Simulation summary

1. Mg$_2$Zn$_4$S$_5$Se [P3m1]: MACE-MPA-0 (machine-learned potential) wavenumber of the lowest-lying optical phonon at the Brillouin zone centre (negative if imaginary) 37.07 cm^-1
2. SnCl$_3$ (tin chloride) [C2/m]: LDA wavenumber of the lowest-lying optical phonon at the Brillouin zone centre (negative if imaginary) 34.63 cm^-1
3. Hf$_3$GeC [Cmcm], in the Hf$_3$SiC lattice: MACE-MPA-0 (machine-learned potential) wavenumber of the lowest-lying optical phonon at the Brillouin zone centre (negative if imaginary) 81.09 cm^-1
4. K$_2$HgSiSe$_4$ [I$\bar{4}$2m], +1.2% axial strain in the [001] direction: PBEsol wavenumber of the lowest-lying optical phonon at the Brillouin zone centre (negative if imaginary) 37.85 cm^-1, relative permittivity ε$_r$ (electronic contribution, averaged over directions) 5.990, long-wavelength refractive index n$_∞$ averaged over polarisation directions 2.447, refractive index difference n$_e$ − n$_o$ 0.501
5. CdBe3SeTe3 [Amm2]: PBEsol+D3(BJ) wavenumber of the lowest-lying optical phonon at the Brillouin zone centre (negative if imaginary) 44.69 cm^-1, relative permittivity ε$_r$ (electronic contribution, averaged over directions) 7.603, long-wavelength refractive index n$_∞$ averaged over polarisation directions 2.757
6. LiSrCuF$_6$ (lithium strontium copper fluoride) [P312], +1.5% axial strain in the [1$\bar{1}$00] direction: HSE06 wavenumber of the lowest-lying optical phonon at the Brillouin zone centre (negative if imaginary) 93.08 cm^-1
7. Sr$_3$Sc$_2$O$_5$S [P4/mmm]: r²SCAN+D3(BJ)-ATM wavenumber of the lowest-lying optical phonon at the Brillouin zone centre (negative if imaginary) 42.37 cm^-1, relative permittivity ε$_r$ (electronic contribution, averaged over directions) 4.206, long-wavelength refractive index n$_∞$ averaged over polarisation directions 2.051, refractive index difference n$_e$ − n$_o$ -0.009
8. In$_4$GaP$_3$Sb$_2$ [R3m]: MACE-MPA-0 (machine-learned potential) wavenumber of the lowest-lying optical phonon at the Brillouin zone centre (negative if imaginary) 28.71 cm^-1